Simulation summary

Calculations on the ligand transfer F* + BBr3 → Br* + BFBr2, which hands Br to a top Zn atom (originally bonded to 5 F) on ZnF2(110) facet (1.65 nm² cell) with ωB97M-V//r²SCAN+rVV10 (remark: not checked against measurements) yield an energy of the most strongly bound state found relative to the separated reactants of -2.13 eV.

With r²SCAN+rVV10, we obtain for the ligand transfer F* + Al(NMe2)3 → NMe2* + AlF(NMe2)2, which hands NMe2 to the added Al atom (originally bonded to 5 F) on alpha-AlF3 (01-12) slab with one surplus AlF3 formula unit on the surface (1.92 nm² cell) (remark: not checked against measurements) an energy of the most strongly bound state found relative to the separated reactants of -3.12 eV.